Simulation summary

r2SCAN+U gives the (101) surface plane of heterosite FePO₄ (outermost layer 2 O, subsurface O) a displacement of surface oxygen atoms away from the middle of the slab of -0.07 Å.

r²SCAN predicts that the (110) surface plane of ordered AlSb₀.₁₂₅As₀.₈₇₅ in F4̄3m, No. 216 (outermost layer Al₄As₄, subsurface Al₄SbAs₃, from the bulk band edges) has a CBM depth below vacuum of 3.97 eV.

r2SCAN+rVV10 predicts that the (102) surface of YAsTe in Pnma (ending in half a plane of As over Te, from the bulk band edges) has an ionization potential (IP) of 5.44 eV.

r²SCAN predicts that the (010) surface plane of Ba₃ZnAl₄ in Pmmn, No. 59 (outermost layer Ba, subsurface Al) has a direction-averaged surface stress (tensile positive) of 0.7 N/m.

HSE06 gives migration of the N_O–V_O pair in wurtzite BeO (1- charge state) (remark: At the highest saddle the closed shell isn't the lowest electronic state; this method missed its lab check) an E_mig (within the (0 0 1) plane) of 5.39 eV.

CCSD(T) embedded in RPA+ predicts that He migration by the interstitial mechanism in Si (diamond-cubic, charge 0) has an energy barrier for migration in three dimensions of 0.76 eV.

HSE06 predicts that the (100) surface plane of Ag₂SnTe₂S in Cmc2₁, No. 36 (outermost layer Te, subsurface Ag, from the bulk band edges) has a CBM depth below vacuum of 4.73 eV.

HSE06 gives the (10-11) surface of BaAl2Si2O8 in P-3 (ending in AlO over O, from the bulk band edges) an ionization potential (IP) of 8.67 eV.

HSE06 predicts that the (100) surface of SrCuTeF in P4/nmm (ending in SrCuTeF over SrCuTeF, from the bulk band edges) has an ionization potential (IP) of 3.92 eV.

r²SCAN gives a self-trapped electron in LiAlGe in F-43m (remark: no self-trapped carrier was found) a self-trapping energy of 0.00 eV.

r2SCAN+U gives the (110) surface plane of HfMoO₄ in C2/m, No. 12 (outermost layer O, subsurface Mo, from the bulk band edges) an ionization potential (IP) of 6.19 eV.

r²SCAN gives the (110) surface plane of AgPF₆ in Fm3̄m, No. 225 (outermost layer 2 F, subsurface AgPF₂) an unoccupied surface-state position below the conduction band edge of 0.15 eV and a direction-averaged surface stress (tensile positive) of 0.3 N/m.

r2SCAN+rVV10 with HSE06 band edges gives a C-for-P substitution in CdInPS in R3m, No. 160 a (0/-) thermodynamic transition level above the valence band edge of 0.06 eV and a (0/-) thermodynamic transition level below the conduction band edge of 1.52 eV.

r²SCAN gives a neutral Ta vacancy in TaNiAs in Pnma (Ta-rich) a defect formation energy of 0.72 eV.

HSE06 predicts that a N-for-O substitution next to a Na-for-Zn substitution in zincite (ZnO) (remark: N_O–Na_Zn(+4) may not be converged) has a metastable (4+/3+) thermodynamic transition level above the valence band edge of 0.72 eV and a metastable (4+/3+) thermodynamic transition level below the conduction band edge of 1.81 eV.

HSE06 gives a F-for-Se substitution in ordered AgAlSe₀.₅S₁.₅ in C2, No. 5 a (+/-) thermodynamic transition level above the valence band edge of 2.28 eV and a (+/-) thermodynamic transition level below the conduction band edge of 0.64 eV.

r²SCAN predicts that the (110) surface of Cu4SiP8 in I41/a (ending in Cu over P, Cu and P, from the bulk band edges) has an ionization potential (IP) of 5.63 eV.

HSE06 predicts that interstitial O in CaGe2O5 in P-1 (remark: further charges may be stable) has a (0/2-) thermodynamic transition level above the valence band edge of 2.92 eV and a (0/2-) thermodynamic transition level below the conduction band edge of 1.70 eV.

r2SCAN with HSE06 band edges predicts that a La-for-Ba substitution in apatite-type Ba₅V₃O₁₂F (Wyckoff position 4f (1/3, 2/3, 0.0)) (remark: further charges may be stable) has a N_unpaired (q = +1) of 0.00 and a N_unpaired (q = 0) of 1.

r²SCAN gives the (101̄0) surface plane of hexagonal K₂GeF₆ in P6₃mc, No. 186 (outermost layer a half-occupied layer of K, subsurface F) an E_surf of 0.28 J m-2.

r2SCAN with HSE06 band edges predicts that a Fe-for-Sn substitution in Ba₂TiSnO₆ in Fm3̄m, No. 225 (at the allowed chemical potentials that minimize its formation energy) (remark: further charges may be stable) has a charge-state -2 formation energy (E_F at the VB maximum) of 5.27 eV.

r2SCAN with HSE06 band edges gives Ti on the Mg site in Mg₂Ti₃O₈ in P6₃mc, No. 186 (Wyckoff 2b, x = 1/3, y = 2/3, z = 0.39, at the chemical potential limit most favourable to the defect) (remark: further charges may be stable) a formation energy (E_F = E_g/2) of -3.75 eV.

r²SCAN predicts that the (100) surface plane of Ba₂Y₃Si₂O₈F₅ in Pba2, No. 32 (outermost layer F, subsurface O) has a computed E_gap at the surface of 4.23 eV.

r²SCAN predicts that N and P on each other's sites in Sr3P3N7 in P2/c (charge: 0) has a formation energy of a pair of neighbouring anti-site defects of 7.98 eV.

HSE06 gives an In-for-Hf substitution next to a Sr-for-Hf substitution in m-HfO₂ (remark: the host may rearrange around In_Hf–Sr_Hf(+2)) a metastable (2+/+) thermodynamic transition level above the valence band edge of 0.44 eV and a metastable (2+/+) thermodynamic transition level below the conduction band edge of 5.25 eV.

HSE06 predicts that a N-for-O substitution in scheelite-type SrCrO₄ (remark: further charges may be stable) has a (3+/2+) thermodynamic transition level above the valence band edge of 1.40 eV, a (3+/2+) thermodynamic transition level below the conduction band edge of 2.45 eV, a (2+/+) thermodynamic transition level above the valence band edge of 2.04 eV, a (2+/+) thermodynamic transition level below the conduction band edge of 1.81 eV, a (+/-) thermodynamic transition level above the valence band edge of 2.24 eV and a (+/-) thermodynamic transition level below the conduction band edge of 1.61 eV.

r²SCAN predicts that a dilute Al solute in NbAs in I4₁md, No. 109 (remark: it replaces As; with a chemical potential of -1.25 eV for the replaced atom) has a solution energy relative to the elemental solute of 1.33 eV.

r²SCAN predicts that the (101) surface plane of SrS₂ in I4/mcm, No. 140 (outermost layer a half-occupied layer of Sr, subsurface S) has a displacement of surface strontium atoms away from the middle of the slab of -0.29 Å.

r2SCAN+rVV10 predicts that ScInTe2 in R3m has a density of states at the Fermi energy including spin-orbit interaction of 0.09 per eV per atom.

r²SCAN gives the (0001) surface plane of TbMn₆Sn₆ in P6/mmm, No. 191 (outermost layer 2 Sn, subsurface Sn) a WF of 4.55 eV.

r2SCAN+rVV10 predicts that SrRuP in P4/nmm, No. 129 has a first-neighbor distance r(Ru–P) of 2.33 Å and a first-neighbor distance r(Sr–P) of 3.20 Å.

r2SCAN with HSE06 band edges gives a Cl-for-O substitution in monoclinic Sr₂SiO₄ (4e site at (0.29, 0.0, 0.57), most favorable growth conditions for the defect) a formation energy (E_F = E_g/2) of 1.91 eV.